| compound | system | method | remark | result |
|---|---|---|---|---|
| bare TiN(100) | MoOCl4 adsorbed on a full inhibitor layer of butanal (bound by butanal → C4H7O* + ½ H2; 5.6 per nm²), 1.78 nm² cell, gas at 10 Pa | transition-state theory on rev-vdW-DF2//r2SCAN+rVV10 | not checked against measurements; each molecule is taken to wait as the bound ion; the adsorbed precursor is ionized, so this holds only at about one per cell; with estimated vibrations | log10 of the equilibrium fractional coverage by the intact molecule, ignoring reactions (400 °C) -3.2 |
| a-HfO2 with a surface OH coverage of 6.7 per nm² | (cyclopentadienyl)tris(dimethylamido)hafnium adsorbed on a full inhibitor layer of iodoethane (bound by EtI → C2H5* + I*; 1.7 per nm²), less one molecule per cell,, at a gas pressure of 10 Pa, in a 1.19 nm² simulation cell | transition-state theory on rev-vdW-DF2//r2SCAN+rVV10 | not checked against measurements; one patch of a glass that a learned potential made; with estimated vibrations | log10 of the equilibrium fractional coverage by the intact molecule, ignoring reactions (250 °C) -5.2 |
| NH2/NH-terminated amorphous Si3N4 (4.3 NH2/nm², 4.3 NH/nm²) | butyl(dimethylamino)dimethylsilane adsorbed, at a gas pressure of 10 Pa, in a 2.33 nm² simulation cell | transition-state theory on rev-vdW-DF2//r2SCAN+rVV10 | not checked against measurements; one patch of a glass that a learned potential made; the slab has a lower form | log10 of the equilibrium fractional coverage by the intact molecule, ignoring reactions (250 °C) -8.8 |
| amorphous SiO2 with a methylated surface, used as a model of SiOCH, having 2.8 Si-CH3 and 1.4 OH per square nanometer | (2,4-dimethylpentadienyl)(ethylcyclopentadienyl)ruthenium adsorbed on a full inhibitor layer of bis(dimethylamino)dimethylsilane (bound by SiMe2(NMe2)2 + H* → SiC4H12N* + C2H7N; 0.7 per nm²), at a gas pressure of 10 Pa, in a 1.45 nm² simulation cell | transition-state theory on r2SCAN+rVV10 | not checked against measurements; one patch of a glass that a learned potential made; the slab may have a lower form; with estimated vibrations | log10 of the equilibrium fractional coverage by the intact molecule, ignoring reactions (250 °C) -8.8 |
| W (110), bare | methoxo(methyl)bis(methylcyclopentadienyl)hafnium adsorbed on a full inhibitor layer of butylphosphonic acid (bound by BuPO3H2 → PC4H10O3* + ½ H2; 5.4 per nm²), at a gas pressure of 10 Pa, in a 1.48 nm² simulation cell | transition-state theory on rev-vdW-DF2//r2SCAN+rVV10 | not checked against measurements; with estimated vibrations | log10 of the equilibrium fractional coverage by the intact molecule, ignoring reactions (250 °C) -10.5 |
| amorphous Al2O3 with 7.2 OH per nm² | MoOCl4 adsorbed on a full inhibitor layer of acetic acid (bound by AcOH + OH* → C2H3O2* + H2O; 5.4 per nm²), 1.11 nm² cell, gas at 10 Pa | transition-state theory on HSE06-D3(BJ)//r2SCAN+rVV10 | not checked against measurements; one patch of a glass that a learned potential made; the reference layer relaxed to a lower form; the slab has a lower form; with estimated vibrations | log10 of the equilibrium fractional coverage by the intact molecule, ignoring reactions (400 °C) -6.3 |
| bare Cu(111) | RuO4 adsorbed on a full inhibitor layer of benzotriazole (bound by benzotriazole → C6H4N3* + ½ H2; 4.7 per nm²), less one molecule per cell,, 1.48 nm² cell, gas at 10 Pa | transition-state theory on optB88-vdW//r2SCAN+rVV10 | not checked against measurements; it binds more strongly between the inhibitors; the adsorbed precursor is ionized, so this holds only at about one per cell; with estimated vibrations | log10 of the equilibrium fractional coverage by the intact molecule, ignoring reactions (250 °C) -5.8 |
| Ru (0001), bare | bis(diethylamino)silane adsorbed on a full inhibitor layer of (dimethylamino)trimethylsilane (bound by SiMe3(NMe2) → SiC5H14N* + ½ H2; 1.9 per nm²), at a gas pressure of 10 Pa, in a 1.57 nm² simulation cell | transition-state theory on optB88-vdW//r2SCAN+rVV10 | not checked against measurements; it binds more strongly between the inhibitors; with estimated vibrations | log10 of the equilibrium fractional coverage by the intact molecule, ignoring reactions (250 °C) -9.0 |
| Mo (110), bare | tetrakis(dimethylamido)hafnium adsorbed on a full inhibitor layer of butanethiol (bound by BuSH → C4H9S* + ½ H2; 5.9 per nm²), less one molecule per cell,, at a gas pressure of 10 Pa, in a 1.54 nm² simulation cell | transition-state theory on r2SCAN+rVV10 | not checked against measurements; with estimated vibrations | log10 of the equilibrium fractional coverage by the intact molecule, ignoring reactions (250 °C) -10.6 |
| hydroxylated ZrO2(-111) in the monoclinic phase, with 4.5 bridging OH/nm² | bis(ethylcyclopentadienyl)ruthenium adsorbed on a full inhibitor layer of butanal (bound by butanal + H* → C4H9O*; 3.0 per nm²), at a gas pressure of 10 Pa, in a 1.33 nm² simulation cell | transition-state theory on HSE06-D3(BJ)//r2SCAN+rVV10 | not checked against measurements; with estimated vibrations | log10 of the equilibrium fractional coverage by the intact molecule, ignoring reactions (250 °C) -7.9 |
| amorphous Ta2O5 with 4.7 OH per nm² | H2 adsorbed on a full inhibitor layer of butylphosphonic acid (bound by BuPO3H2 + OH* → PC4H10O3* + H2O; 4.7 per nm²), 1.27 nm² cell, gas at 10 Pa | transition-state theory on rev-vdW-DF2//r2SCAN+rVV10 | r2SCAN+rVV10 missed its lab check on layers' densities and losses; one patch of a glass that a learned potential made; the reference surface relaxed to a lower form; the slab has a lower form | log10 of the equilibrium fractional coverage by the intact molecule, ignoring reactions (250 °C) -7.7 |